DFT results

DFT-r2SCAN gives Zr₃Ag₂ [I4/mmm, No. 139] a formation enthalpy of -0.06 eV/atom. r²SCAN+rVV10 gives La₃P₂Se [P3̄m1, No. 164] a formation enthalpy of -2.04 eV/atom. DFT-r2SCAN gives Pt5SiSb [P4/mmm] a formation enthalpy of -0.44 eV/atom. DFT-r2SCAN gives SnGe [P63mc] a formation enthalpy of 0.05 eV/atom. r²SCAN+rVV10 predicts that C₄H₄O₃N₂ [P1̄, No. 2] has a formation enthalpy of -0.57 eV/atom. r²SCAN+rVV10 gives C₁₃H₁₀Br₂FNO [P1̄, No. 2] a formation enthalpy of -0.17 eV/atom. DFT-r2SCAN predicts that Sc₃TaN₄ [Cmmm, No. 65] has a formation enthalpy of -2.00 eV/atom. DFT-r2SCAN gives HfFeCoGa [F-43m] a formation enthalpy of -0.27 eV/atom.